Simulation summary

## BeMg2SeS2 in Cm
DFT-r2SCAN results
remark: doubtful
mean electron effective mass: 0.42 m_e

## Rb2LiAlF6 in P-3m1
r²SCAN+SOC results
mean electron effective mass: 0.54 m_e

## RbCuZnS2 in Cmme
DFT-PBEsol results
mean electron effective mass: 0.38 m_e

## CrAlF6 in R-3
PBEsol+SOC results
mean electron effective mass: 2.60 m_e

## Cd6S2SeTe3 in Cm
DFT-r2SCAN results
mean electron effective mass: 0.10 m_e

## As4TeS5 in Cm
rev-vdW-DF2 results
remark: doubtful
mean electron effective mass: 0.34 m_e

## KLaHfZrO6 in Cm
r²SCAN-L results
mean electron effective mass: 0.60 m_e

## CsAlTe2 in I4/mcm
DFT-PBEsol results
remark: doubtful
mean electron effective mass: 0.38 m_e